Simulation summary

1. Fe2PtNi (Pmmm): EAM (force field) lowest optical phonon at the zone centre (negative if imaginary) 92.63 cm⁻¹
2. chalcopyrite SnZnSb$_2$, (110)-oriented surface, 4.4 Å film: HSEsol ionization energy 5.2 eV
3. Al$_3$Cu$_2$Ni (P$\bar{3}$m1), (10$\bar{1}$0)-oriented surface, 14.3 Å film: PBEsol mean distance to the nearest neighbour 2.475 Å, distance between the film's outermost nuclei 13.07 Å, shortest distance between two atoms 2.426 Å
4. WNbS$_3$Se (P3m1), vanadium dopant on a Nb site, 1 in 4: PBE+D3(BJ) substitution energy 0.4 eV
5. YScAl4N6 (Pm): r2SCAN hole mass (harmonic mean over directions) 0.697 m_e, energy of mixing from YSc5N6 and YAl5N6 in the P2/m structure 75.19 meV/atom
6. TaSe$_2$, As dopant on a Se site (AsSe) in a sheet, 1 in 24: SevenNet-l3i5 (machine-learned potential) substitution energy 0.9 eV
7. antifluorite Li$_2$S: LDA+U computed widest gap near the Fermi level 3.167 eV, computed gap between filled and empty levels 3.167 eV
8. PbSnGe$_2$Se$_3$S (Cm): optB86b-vdW (remark: doubtful: it includes the strain energy of another functional's geometry) formation energy -0.4 eV/atom
9. ordered Sn$_{0.25}$Si$_{0.25}$Ge$_{0.5}$ (R3m), (11$\bar{2}$0)-oriented surface, 4.2 Å film, hydrogen-capped: PBE ionization energy 5.0 eV
10. HfNb2CN2 (Imm2), (010) surface, 4.4 Å film: PBEsol surface energy 1.8 J/m2
11. Zn$_2$CdSe$_3$ (Imm2), (010)-oriented surface, 12.5 Å film: PBE surface energy 0.3 J/m2
12. GaInCu$_2$O$_4$ (P$\bar{6}$m2), neutral Ga-on-Cu antisite (GaCu) (site 1 of 3), 48-atom cell: PBE mean outward shift of the defect site's first shell of neighbours 0.023 Å, largest shift of a host atom 0.090 Å
13. ordered In$_{0.5}$Ga$_{0.5}$Sb (Cm), (010)-oriented surface, 5.7 Å film: PBEsol mean distance to the nearest neighbour 2.904 Å, distance between the film's outermost nuclei 3.557 Å, shortest distance between two atoms 2.864 Å
14. Al$_4$NiPt$_2$Ru (Pmmm): PET-OMat-S (machine-learned potential) shear modulus (Hill average) 62.78 GPa, Young's modulus (Hill average) 168.9 GPa, Poisson's ratio (Hill average) 0.345, longitudinal speed of sound in a polycrystal 5.160 km/s, transverse speed of sound in a polycrystal 2.510 km/s, elastic Debye temperature 350.9 K
15. FeNi, (101)-oriented slab, about 8 Å thick, with Ru for the outermost Fe: WC work function 5.3 eV
16. LiAlO2 (P41212), (001) surface, 11.0 Å film: HSE06 computed band gap 5.5 eV